DFT results

r²SCAN+rVV10 predicts that Sc3Cu2CsTe6 (space group C2/m, No. 12) has an elastic constant (C11) of 74.8 GPa, an elastic constant (C12) of 18.0 GPa, an elastic constant (C13) of 23.0 GPa, an elastic constant (C22) of 79.5 GPa, an elastic constant (C23) of 21.1 GPa and an elastic constant (C33) of 70.4 GPa.